Calculated properties

We ran HSE06 on AsCo2S2Sb [P21, #4] (+1% uniaxial strain parallel to [001]) and found that its calculated smallest direct gap is 1.815 eV, its energy relative to the unstrained cell is 1.390 meV/atom and its uniaxial stress, positive in tension is 2.873 GPa.